r²SCAN run on W2CO in Cc, at 6 GPa finished: density of states within about 0.4 eV of the Fermi level = 0.347 states/eV per atom
r²SCAN run on ZrTa₄CN₄ in R3m, at 7.5 GPa finished: lattice constant a = 3.117 Å, density = 13.62 g/cm³, mean distance to the nearest neighbour = 2.185 Å, mean distance from the Ta site to its 6 nearest neighbours = 2.194 Å